First-principles data

gas-phase reaction CoCl2(PH3) → CoCl2 + PH3 by a collision-limit estimate on r²SCAN-D4//PBE0-D3(BJ) (remark: not checked against measurements) → log10 of an upper bound on the high-pressure rate constant in s⁻¹ at 300 °C 9.5
gas-phase reaction Fe(CO)4(CNMe) → Fe(CO)3(CNMe) + CO, CNMe: methyl isocyanide by a collision-limit estimate on ωB97M-V//PBE0-D3(BJ) (remark: not checked against measurements; unsure, as CCSD(T) disagrees; a ground state's spin is unsure) → log10 of an upper bound on the high-pressure rate constant in s⁻¹ at 200 °C 5.4, log10 of an upper bound on the high-pressure rate constant in s⁻¹ at 300 °C 8.0, log10 of an upper bound on the high-pressure rate constant in s⁻¹ at 400 °C 9.7
the gas-phase reaction BCl2(Me-amd) → BCl2 + Me-amd, Me-amd: N,N'-dimethylacetamidinato by a collision-limit estimate on CCSD(T)//PBE0-D3(BJ) (remark: not checked against measurements; the program warned about an electronic state) → log10 of an upper bound on the high-pressure rate constant in s⁻¹ at 200 °C -36.9, log10 of an upper bound on the high-pressure rate constant in s⁻¹ at 300 °C -27.0, log10 of an upper bound on the high-pressure rate constant in s⁻¹ at 400 °C -20.0
gas-phase reaction TaF5(NCMe) → TaF5 + MeCN, NCMe: acetonitrile by a collision-limit estimate on CCSD(T)//PBE0-D3(BJ) (remark: not checked against measurements) → log10 of an upper bound on the high-pressure rate constant in s⁻¹ at 200 °C 6.8, log10 of an upper bound on the high-pressure rate constant in s⁻¹ at 300 °C 8.6, log10 of an upper bound on the high-pressure rate constant in s⁻¹ at 400 °C 9.9
gas-phase reaction TiCl3(Me-amd) → TiCl3 + Me-amd, Me-amd: N,N'-dimethylacetamidinato by a collision-limit estimate on CCSD(T)//PBE0-D3(BJ) (remark: not checked against measurements; the program warned about an electronic state) → log10 of an upper bound on the high-pressure rate constant in s⁻¹ at 200 °C -21.0, log10 of an upper bound on the high-pressure rate constant in s⁻¹ at 300 °C -14.0, log10 of an upper bound on the high-pressure rate constant in s⁻¹ at 400 °C -9.1
gas-phase reaction IrH(PF3)4 → IrH(PF3)3 + PF3 by a collision-limit estimate on ωB97M-V//PBE0-D3(BJ) (remark: not checked against measurements) → log10 of an upper bound on the high-pressure rate constant in s⁻¹ at 200 °C 1.5
gas-phase reaction CuCp(PMe3) → CuCp + PMe3 by a collision-limit estimate on ωB97M-V//PBE0-D3(BJ) (remark: not checked against measurements; unsure, as CCSD(T) disagrees) → log10 of an upper bound on the high-pressure rate constant in s⁻¹ at 200 °C -5.2, log10 of an upper bound on the high-pressure rate constant in s⁻¹ at 300 °C -1.2, log10 of an upper bound on the high-pressure rate constant in s⁻¹ at 400 °C 1.6
gas-phase reaction Ca(OMe)2 → Ca(OMe) + OMe by a collision-limit estimate on r²SCAN-D4//PBE0-D3(BJ) (remark: not checked against measurements) → log10 of an upper bound on the high-pressure rate constant in s⁻¹ at 200 °C -24.7, log10 of an upper bound on the high-pressure rate constant in s⁻¹ at 300 °C -17.4, log10 of an upper bound on the high-pressure rate constant in s⁻¹ at 400 °C -12.2
gas-phase reaction VF3 → VF2 + F by a collision-limit estimate on CCSD(T)//PBE0-D3(BJ) (remark: not checked against measurements; the program warned about an electronic state) → log10 of an upper bound on the high-pressure rate constant in s⁻¹ at 200 °C -39.3, log10 of an upper bound on the high-pressure rate constant in s⁻¹ at 300 °C -29.7, log10 of an upper bound on the high-pressure rate constant in s⁻¹ at 400 °C -22.9
gas-phase reaction RuCl → Ru + Cl by a collision-limit estimate on CCSD(T)//PBE0-D3(BJ) (remark: not checked against measurements; spin-orbit coupling is treated only roughly; the program warned about an electronic state) → log10 of an upper bound on the high-pressure rate constant in s⁻¹ at 200 °C -22.4, log10 of an upper bound on the high-pressure rate constant in s⁻¹ at 300 °C -15.8, log10 of an upper bound on the high-pressure rate constant in s⁻¹ at 400 °C -11.3
gas-phase reaction BMe2(SiH3) → BMe2 + SiH3 by a collision-limit estimate on CCSD(T)//PBE0-D3(BJ) (remark: not checked against measurements) → log10 of an upper bound on the high-pressure rate constant in s⁻¹ at 200 °C -20.0, log10 of an upper bound on the high-pressure rate constant in s⁻¹ at 300 °C -13.3, log10 of an upper bound on the high-pressure rate constant in s⁻¹ at 400 °C -8.6
gas-phase reaction In(SiCl3)Cl2 → InCl2 + SiCl3 by a collision-limit estimate on ωB97M(2)//PBE0-D3(BJ) (remark: not checked against measurements) → log10 of an upper bound on the high-pressure rate constant in s⁻¹ at 400 °C -0.3
gas-phase reaction [ZnMeF]2 → 2 ZnMeF by a collision-limit estimate on CCSD(T)//PBE0-D3(BJ) (remark: not checked against measurements) → log10 of an upper bound on the high-pressure rate constant in s⁻¹ at 200 °C 3.2, log10 of an upper bound on the high-pressure rate constant in s⁻¹ at 300 °C 5.6, log10 of an upper bound on the high-pressure rate constant in s⁻¹ at 400 °C 7.3
the gas-phase reaction Ru(C2H4)(CO)4 → Ru(CO)4 + C2H4 by a collision-limit estimate on r²SCAN-D4//PBE0-D3(BJ) (remark: not checked against measurements) → log10 of an upper bound on the high-pressure rate constant in s⁻¹ at 200 °C 5.2, log10 of an upper bound on the high-pressure rate constant in s⁻¹ at 300 °C 7.6, log10 of an upper bound on the high-pressure rate constant in s⁻¹ at 400 °C 9.2
gas-phase reaction WOF4(PH3) → WOF4 + PH3 by a collision-limit estimate on ωB97M(2)//PBE0-D3(BJ) (remark: not checked against measurements) → log10 of an upper bound on the high-pressure rate constant in s⁻¹ at 200 °C 11.6, log10 of an upper bound on the high-pressure rate constant in s⁻¹ at 300 °C 12.5, log10 of an upper bound on the high-pressure rate constant in s⁻¹ at 400 °C 13.1
the gas-phase reaction LaCp2(SiMe3) → LaCp2 + SiMe3 by a collision-limit estimate on r²SCAN-D4//PBE0-D3(BJ) (remark: not checked against measurements) → log10 of an upper bound on the high-pressure rate constant in s⁻¹ at 200 °C -2.5, log10 of an upper bound on the high-pressure rate constant in s⁻¹ at 300 °C 1.5, log10 of an upper bound on the high-pressure rate constant in s⁻¹ at 400 °C 4.3
gas-phase reaction ZrCl3(NH2) → ZrCl3 + NH2 by a collision-limit estimate on CCSD(T)//PBE0-D3(BJ) (remark: not checked against measurements) → log10 of an upper bound on the high-pressure rate constant in s⁻¹ at 200 °C -28.1
gas-phase reaction Zn(Me-amd)2 → Zn(Me-amd) + Me-amd, Me-amd: N,N'-dimethylacetamidinato by a collision-limit estimate on CCSD(T)//PBE0-D3(BJ) (remark: not checked against measurements; the program warned about an electronic state) → log10 of an upper bound on the high-pressure rate constant in s⁻¹ at 200 °C -21.2, log10 of an upper bound on the high-pressure rate constant in s⁻¹ at 300 °C -13.9, log10 of an upper bound on the high-pressure rate constant in s⁻¹ at 400 °C -8.7
gas-phase reaction TiCl(OMe)3 → Ti(OMe)3 + Cl by a collision-limit estimate on PBE0-D3(BJ) (remark: not checked against measurements) → log10 of an upper bound on the high-pressure rate constant in s⁻¹ at 200 °C -28.0, log10 of an upper bound on the high-pressure rate constant in s⁻¹ at 300 °C -20.0, log10 of an upper bound on the high-pressure rate constant in s⁻¹ at 400 °C -14.4
the gas-phase reaction Pt(C5Me5)Me3 → PtMe3 + C5Me5 by a collision-limit estimate on r²SCAN-D4//PBE0-D3(BJ) (remark: not checked against measurements) → log10 of an upper bound on the high-pressure rate constant in s⁻¹ at 200 °C -9.9, log10 of an upper bound on the high-pressure rate constant in s⁻¹ at 300 °C -4.5, log10 of an upper bound on the high-pressure rate constant in s⁻¹ at 400 °C -0.8